formula  system  theory  remark  ΔZPE of reaction [kJ mol⁻¹]
gas-phase reaction HfI4 + cyclo[OSiH2OSiH2OSiH2OSiH2] → Hf(OSiH2OSiH2OSiH2OSiH2I)I3  second reactant: a molecular model of a siloxane ring of four Si; surface modeled: silica  ωB97X-D3(BJ)  the new group bends back onto the metal, which a surface may not allow  2.2